Calculated properties

Crystal, Symmetry, System, Theory, Remark, Result
disilicon dinitride oxide, -, "PKA on the O sublattice, sinoite phase, lattice parameters c < b < a, knock-on atom bound to 2 Si, supercell of 200 atoms at 0 K, launched with 18.8 eV in the [-0.18 0.26 1] direction, 61° from head-on toward a bonded neighbour, N atom 2.5 Å ahead and 1.3 Å off the launch line, single run", r²SCAN molecular dynamics, -, PKA displacement magnitude Δr(t = 27.48 fs) 2.65 angstrom; PKA displacement magnitude Δr(t = 41.64 fs) 3.26 angstrom; PKA displacement magnitude Δr(t = 63.57 fs) 3.18 angstrom; PKA displacement magnitude Δr(t = 92.56 fs) 3.14 angstrom; PKA displacement magnitude Δr(t = 139.1 fs) 2.57 angstrom; PKA displacement magnitude Δr(t = 208.52 fs) 2.56 angstrom
InGaZnO4, -, "recoiling O atom, layered, Ga/Zn-ordered structure, axes b < a < c, bonded to 2 Ga and 2 Zn, 182-atom cell at 0 K, kicked about 3° off the line of one of its bonds, towards that neighbour, 3° from pointing at a bonded neighbour, 82° from the c axis, on a line that passes 0.1 Å from the Ga atom 1.9 Å ahead, one trajectory after a recoil of 35.7 eV", r²SCAN molecular dynamics, "may be off, as a trajectory didn't conserve energy well", PKA displacement magnitude Δr(t = 2.71 fs) 0.55 angstrom; PKA displacement magnitude Δr(t = 3.82 fs) 0.73 angstrom; PKA displacement magnitude Δr(t = 5.68 fs) 0.87 angstrom; PKA displacement magnitude Δr(t = 8.64 fs) 0.63 angstrom; PKA displacement magnitude Δr(t = 12.76 fs) 0.25 angstrom; PKA displacement magnitude Δr(t = 18.51 fs) 0.76 angstrom
GaN, P63mc, "recoiling N atom, wurtzite structure, bonded to 4 Ga, 192-atom cell at 0 K, kicked along [0.19 0.81 -1 0.17], 14° from pointing at a bonded neighbour, on a line that passes 0.5 Å from the Ga atom 1.9 Å ahead, one trajectory after a recoil of 20.6 eV", r²SCAN molecular dynamics, -, PKA displacement magnitude Δr(t = 26.71 fs) 1.52 angstrom; PKA displacement magnitude Δr(t = 39.01 fs) 2.01 angstrom; PKA displacement magnitude Δr(t = 57.66 fs) 2.49 angstrom; PKA displacement magnitude Δr(t = 88.88 fs) 3.16 angstrom; PKA displacement magnitude Δr(t = 130.99 fs) 2.72 angstrom; PKA displacement magnitude Δr(t = 197 fs) 2.38 angstrom
tungsten(IV) sulfide, -, "PKA on the W sublattice, 2H polytype, bonded to 6 S, 150-atom supercell at 0 K, r2SCAN+rVV10 lattice, recoil along [-1 0.52 0.48 0.11], 36° off a bond direction, passing 0.9 Å from the W atom 3.0 Å ahead, single trajectory at 35.7 eV recoil", r²SCAN molecular dynamics, -, PKA displacement magnitude Δr(t = 1056.52 fs) 2.25 angstrom